| crystal | case | method | remark | ¹¹⁵In quadrupolar coupling constant C_Q [MHz] |
|---|---|---|---|---|
| a-InZnO (In:Zn = 1:1) | In atom (bonded to 5 O; 3.20 Å from the defect) at an O vacancy holding two H (charge +2; as one H on metal and a hydroxyl; the missing O was bonded to 4 In; nearest metals In at 2.0 Å, In at 2.1 Å, In at 2.4 Å, In at 2.6 Å and In at 3.5 Å) | HSE06 on r²SCAN geometries | such values missed their lab check, which had only other elements; a learned potential made the glass | 98 |